Compound, Space group, System, Functional, Remark, Result
CGe₂La₂Mn₂, No. 12, "(010) surface plane, 4.1 Å thick layer", PBEsol+DMFT, -, largest persistent d-electron local moment in the paramagnet 2.568 Bohr magnetons; maximum short-time (τ = 0) d-shell moment 2.987 Bohr magnetons
Hf₂N₃Zr₂, No. 2, "neutral missing Zr atom (V_Zr), calculated in a cell of 28 atoms", PBEsol, -, "near-Fermi-level density of states (DOS, window half-width ≈ 0.4 eV) 0.337 states/eV per atom"
Bi₂Ge₃O₉, No. 176, "Si on the Bi site (Si_Bi), on 1 of 4 sublattice sites", r2SCAN+D3(BJ)-ATM, -, total spin magnetic moment of the cell 1 Bohr magnetons; max. atomic spin moment ms 0.119 Bohr magnetons
Mg12PdIn3, P4/mmm, -, r2SCAN, -, "near-Fermi-level density of states (DOS, window half-width ≈ 0.4 eV) 0.363 states/eV per atom"
CrCs₂F₆Na, No. 225, "(110) surface plane, 12.2 Å thick layer", LDA+U, -, E_vac − E_VBM 5.71 eV
Mo5CuAl2, P-4m2, "neutral Mo vacancy (next to 4 Al, 2 Cu and 8 Mo), 32-atom cell, from the pure elements", r2SCAN+SOC, doubtful: it includes the strain energy of another functional's geometry, energy of formation 2.22 eV
Au2Al, I41/amd, -, PBEsol, -, "near-Fermi-level density of states (DOS, window half-width ≈ 0.4 eV) 0.305 states/eV per atom"
Mo₈NbTa₂, No. 12, "(100) surface plane, 7.8 Å thick layer", r2SCAN+SOC, doubtful: it includes the strain energy of another functional's geometry, specific surface energy 3.45 J/m²
AsGa₂In₃P₄, No. 8, "neutral antisite In on the Ga sublattice (In_Ga) (site 1 of 2), calculated in a cell of 30 atoms", r2SCAN, -, theoretical widest gap in the density of states around EF 1.130 eV; theoretical electronic gap between occupied and empty levels 1.130 eV
C₂Nb₂Zr, No. 71, "(100) surface plane, 8.1 Å thick layer", r2SCAN, -, work function Φ 3.37 eV
GaMgSc, No. 194, "(101̄0) surface plane, 4.1 Å thick layer", SCAN+rVV10, -, "near-Fermi-level density of states (DOS, window half-width ≈ 0.2 eV) 1.143 states/eV per atom"
Pb₃Se₂Te, No. 10, -, PET-OMAD-S (machine-learned potential), -, mean atomic volume 30.1 Å^3/atom